Calculated properties

According to r2SCAN+rVV10//rev-vdW-DF2, N$_2$* on hfac-precovered Ru(0001) (1.3 hfac/nm²) (1.59 nm² cell, hfac: hexafluoroacetylacetonate) (remark: the same calculation in rev-vdW-DF2 missed its lab check on clean surfaces) has a binding energy to the surface (negative if bound) of -0.92 eV.
At the rev-vdW-DF2 level, H$_2$* on hfac-precovered Rh(211) (2.2 hfac/nm²) (1.78 nm² cell, hfac: hexafluoroacetylacetonate) (remark: this method missed its lab check on clean surfaces; it may split as it lands; the search may have missed a lower arrangement of the layer) shows a binding energy to the surface (negative if bound) of -0.32 eV.
According to optB88-vdW//rev-vdW-DF2, HCOOH(ads) on CH$_2$CHCHCH$_2$-precovered Mo(110) with a CH$_2$CHCHCH$_2$ areal density of 1.8 × 10^14 cm⁻² (surface cell area 1.12 nm²) (remark: the same calculation in rev-vdW-DF2 missed its lab check on clean surfaces; the layer has a lower arrangement that the search missed) has a binding energy to the surface (negative if bound) of -1.69 eV and a change in adsorption energy relative to the clean surface (positive = weaker binding) of 0.03 eV.
At the r2SCAN+rVV10//rev-vdW-DF2 level, CH$_3$OH(ads) on PF$_3$-precovered Ir(111) with a PF$_3$ areal density of 2.9 × 10^14 cm⁻² (surface cell area 1.03 nm²) (remark: the same calculation in rev-vdW-DF2 missed its lab check on clean surfaces) shows a binding energy to the surface (negative if bound) of -0.92 eV and a change in adsorption energy relative to the clean surface (positive = weaker binding) of -0.02 eV.